DFT (r2SCAN) predicts that MgMoO4 in F-43m has an enthalpy of formation of -2.42 eV/atom. When MgMoO4 (C2/m) is measured, the formation enthalpy is -1400.1 kJ/mol (298 K). DFT (r2SCAN) predicts that cubic F4Fr2Pb in No. 227 has an enthalpy of formation of -2.59 eV/atom.